First-principles data

Co(Ag)⁰ in Co₂AgAl₂ [R3m] (35-atom supercell) was studied in r2SCAN meta-GGA, where its density of electronic states g(E) within roughly 0.4 eV on either side of the Fermi level equals 0.516 states/eV per atom, its degree of spin polarisation around E_F equals -34.93 %, its net spin magnetic moment per cell equals 22.57 μB and its highest spin moment of any atom equals 1.884 μB. Ni(Ir) in VMnIr₂ [P4/mmm] (1 out of 16) was studied in DFT (PBEsol) (remark: doubtful), where its density of electronic states g(E) within roughly 0.4 eV on either side of the Fermi level equals 0.830 states/eV per atom, its degree of spin polarisation around E_F equals -22.61 %, its net spin magnetic moment per cell equals 11.85 μB and its highest spin moment of any atom equals 2.063 μB. Within r2SCAN meta-GGA, Ni₃AuPb₆ [C2/m] is found to have a density of electronic states g(E) within roughly 0.4 eV on either side of the Fermi level of 0.478 states/eV per atom. LaCr6S8 [R-3] was studied in OFR2, where its density of electronic states g(E) within roughly 0.4 eV on either side of the Fermi level equals 0.451 states/eV per atom. Nb5Cu4Si4 [I4/m] was studied in HISS, where its density of electronic states g(E) within roughly 0.4 eV on either side of the Fermi level equals 0.229 states/eV per atom. V(O)⁰ in LuCu₂O₄ [I4₁/a] (28-atom supercell) was studied in DFT (PBEsol), where its density of electronic states g(E) within roughly 0.4 eV on either side of the Fermi level equals 0.393 states/eV per atom, its degree of spin polarisation around E_F equals 18.31 %, its net spin magnetic moment per cell equals 3.084 μB and its highest spin moment of any atom equals 0.321 μB. Within DFT-LDA, β-niobium subcarbide [P3̄1m] is found to have a density of electronic states g(E) within roughly 0.4 eV on either side of the Fermi level of 0.500 states/eV per atom. Within DFT (PBEsol), CeSnBi₂ [C2/m] is found to have a density of electronic states g(E) within roughly 0.4 eV on either side of the Fermi level of 2.291 states/eV per atom. MnPt₁₂In₃ [P4/mmm] was studied in r2SCAN meta-GGA, where its density of electronic states g(E) within roughly 0.4 eV on either side of the Fermi level equals 0.667 states/eV per atom, its degree of spin polarisation around E_F equals 8.46 % and its highest spin moment of any atom equals 4.139 μB. Sc₆IrAg₅ [Immm] was studied in vdW-DF-C09, where its density of electronic states g(E) within roughly 0.4 eV on either side of the Fermi level equals 0.835 states/eV per atom. Within r2SCAN meta-GGA, Ta₂Nb₄As₃P₃ [Cm] is found to have a density of electronic states g(E) within roughly 0.4 eV on either side of the Fermi level of 0.227 states/eV per atom. Within r2SCAN+rVV10, Pb(Al) in ZnGa₈Al₂ [Cmmm] (1 out of 6) (remark: doubtful: the cells may differ in a second way, such as a distortion that only some of them made, so their differences needn't come from the stated change) is found to have a density of electronic states g(E) within roughly 0.4 eV on either side of the Fermi level of 0.337 states/eV per atom.